## CsAg2TaTe4 in Pna21
r²SCAN results
calculated min. direct gap: 1.63 eV